DFT results

According to r²SCAN+U+rVV10, ZrFeF$_7$ [P2$_1$/c, monoclinic] has a volumetric mass density of 4.14 g/cm³ and an E$_{hull}$ (compound itself excluded from the hull) of 16 meV per atom.
At the G0W0@HSE06 with spin-orbit coupling level, Pb2PoS [P63/mmc] (start: HSE06) shows an energy margin of the topological classification (G0W0) of 0.52 eV, an E$_{inv}$ (G0W0, negative for inverted bands) of -0.52 eV and a persistent inversion energy in the single-shot GW approximation of -0.52 eV.